First-principles data

Task: estimate the DFT-LDA result for a parallel bilayer of WSi2N4 midway between AbBcBbA BcCaCcB and AbBcBbA CaAbAaC stacking (sites lettered from the bottom, anions in capitals, in an applied vertical field D/ε0, positive upward, atoms held fixed) (remark: not checked against measurements).
Answer: energy relative to AbBcBbA BcCaCcB stacking at 2 V/nm 11.07 meV per unit cell